| compound | space group | case | method | result |
|---|---|---|---|---|
| CdOsBr6 | R-3 | - | PET-OMAD-S (machine-learned potential) | atomic volume 25.8 Å³/atom |
| TaCu6Al5 | #65 | biaxially strained by +1.6% in the (001) plane | mBEEF | near-Fermi-level density of states (DOS, window half-width ≈ 0.4 eV) 0.392 states/eV per atom |